DFT results

Sb4SeTe5 [P1], neutral Sb vacancy (site 3 of 4), 30-atom cell by PBE => average outward breathing displacement of the defect's nearest neighbours -0.004 angstrom, maximum host-atom displacement 0.182 angstrom